{"compound": "Ge(001)-(2×1):H surface, apart from the reacting sites", "system": "reaction Br* + H* → HBr(g) (recombinative desorption) at facing atoms of two dimer rows (Ge-Br and Ge-H), 2.56 nm² surface cell", "method": "HSE06-D3(BJ)//r2SCAN+rVV10", "remark": "r2SCAN+rVV10 missed its lab check on barriers; a spin crossing wasn't calculated; its electronic state is in doubt", "reverse barrier from the adsorbed products [eV]": 0.01, "E_a,overall incl. desorption (largest energy increase from any state to a later one) [eV]": 2.65}
{"compound": "a Si dangling bond (backed by three O) near the interface of SiO2 on Si0.5Ge0.5(001) strained to Si", "system": "3.6 Å into the amorphous SiO2 from interface 2, total charge 0, reaction: Si-H + H′2 → Si-H′ + HH′", "method": "RPBE", "remark": "one path at one site in one model; an end point may not be fully relaxed; the path dips below its end; the same calculation in HSE06 missed its lab check", "E_TS − E_FS [eV]": 2.51, "reaction energy, ΔE [eV]": -0.33}